formula  symmetry  system  theory  remark  result
Hf4NiSi  I422, #97  -  DFT (PBEsol)  -  basal-plane ρλ 14.94 10⁻¹⁶ Ω m²; product of resistivity and electron mean free path along the c direction 13.95 10⁻¹⁶ Ω m²; isotropic Poisson ratio (VRH) 0.380; longitudinal wave velocity of the polycrystalline aggregate 3.886 km s⁻¹; polycrystalline shear wave velocity 1.709 km s⁻¹; Debye temperature derived from elastic moduli 220.0 K
In3AlS6  Cm, #8  +1.2% [100]/[010] shear strain  DFT-LDA  doubtful: the cells may differ in a second way, such as a distortion that only some of them made, so their differences needn't come from the stated change  energy relative to the unstrained structure -0.340 meV per atom; shear component of the stress tensor 0.083 GPa
Hg2SnGeP4  I-4, #82  in the Hg2SnSiP4 lattice  PET-OMat-S (machine-learned potential)  -  lowest zone-centre optic mode frequency (negative when imaginary) 34.21 cm^-1
GaGeP  P3m1, #156  +3% [0001]/[11-20] shear strain  PET-OMat-S (machine-learned potential)  -  lowest zone-centre optic mode frequency (negative when imaginary) 59.03 cm^-1
WHf3S8  P-6m2, #187  -  rSCAN  doubtful: it includes the strain energy of another functional's geometry  formation energy from the elements -1.36 eV/atom
Ga3VO7  R3m, #160  biaxial ε∥ = +2%, (11-20) plane  r2SCAN meta-GGA  -  energy relative to the unstrained structure 7.021 meV per atom; average of the two in-plane principal stresses (tension taken as positive) 4.757 GPa
NbAuB  P-62m  -  DFT (PBEsol)  without LO-TO splitting  highest optical phonon frequency at Γ 477 cm^-1
Sc2ZnIn  Fm-3m  on the lattice of Sc2ZnAl  r2SCAN meta-GGA  -  calculated band-gap energy 0.00 eV
TiAg2Zn  I4/mmm, #139  -  WC  -  calculated band-gap energy 0.00 eV
NaBe4As3  R-3m, #166  -  DFT (PBEsol)  without LO-TO splitting  highest optical phonon frequency at Γ 618 cm^-1
Ba2CoGa  R3m, #160  +1% strain along [11-20], no Poisson relaxation  r2SCAN meta-GGA  -  avg. NN distance rNN 2.887 Å; distance from cobalt to the closest atom in its first coordination shell 2.482 Å; distance from Co to its farthest first-shell neighbor 2.493 Å
InAuAs2  P2/m, #10  -  HSE06 hybrid DFT  -  formation energy from the elements -0.05 eV/atom
dizirconium carbide (Zr2C)  C2/m, #12  -  HSE06 hybrid DFT  -  calculated band-gap energy 0.00 eV
Cd3ZnS3Se  P3m1, #156  -  M06-SX  -  calculated band-gap energy 1.86 eV
CsRbMg3SiAs4  P2  +4.5% shear strain between [010] and [100]  DFT (PBEsol)  -  energy relative to the unstrained structure 4.347 meV per atom; shear component of the stress tensor 1.145 GPa
Zn6S5Se  P3m1, #156  -  HSE06 hybrid DFT  doubtful: it includes the strain energy of another functional's geometry  formation energy from the elements -0.92 eV/atom
Zn2RuGa3  R-3m, #166  -  r2SCAN meta-GGA  -  volume per atom 15.6 Å³/atom
TaAlIr3  Cmcm, #63  -  r2SCAN meta-GGA  -  formation energy from the elements -0.63 eV/atom
D019 Ti3Sn  -  -  DFT (PBEsol)  -  density of states N(E) averaged over approximately EF ± 0.2 eV 1.073 states/eV per atom
ScAgGa2  P4/mmm, #123  -  MACE-MPA-0 (machine-learned potential)  -  bulk modulus B 77 GPa
Sn4S3Se  C2/m, #12  -  PET-OMat-S (machine-learned potential)  -  formation energy from the elements -0.42 eV/atom
In2Al2As3P  Pmm2  -  PET-OMat-S (machine-learned potential)  -  volume per atom 25.6 Å³/atom
Co2Ni4In2BC  I4/mmm, #139  -  r2SCAN+rVV10  -  density of states N(E) averaged over approximately EF ± 0.2 eV 0.376 states/eV per atom; near-EF spin polarization -3.17 %; largest on-site spin moment 1.160 μ_B
CuH2N  P-421m  -  r2SCAN+D3(BJ)  -  theoretical density 4.439 g/cc; avg. NN distance rNN 1.317 Å; lattice parameter along the a axis 3.497 Å; mean distance d_avg of the 8 nearest atoms from the Cu site 2.290 Å